DFT results

Compound & Space group & experimental value & Functional & Mass density [g/cm3] & Nearest-neighbor distance averaged over all atoms [Å] & Lattice constant a [Å] & Cell length b [Å] & Unit cell dimension c [Å] & Smallest separation between any aluminum atom and another atom [Å] \\
\hline
MgAl2O4 & Imma & MgAl2O4 (spinel, Fd-3m): density = 3.58 g/cm³ & GGA-PBEsol & 3.614 & 1.847 & 5.661 & 5.730 & 8.062 & 1.785 \\